HgAuBa2Sb2 in P-6m2 by r2SCAN+rVV10 => D_calc 7.93 g/cm3, crystal binding energy relative to isolated atoms 3.33 eV atom⁻¹, electronic density of states at the Fermi level N(EF) 0.829 per eV per atom
NaSbB6O12 in P-3 by HSE06 => calculated bandgap energy 6.68 eV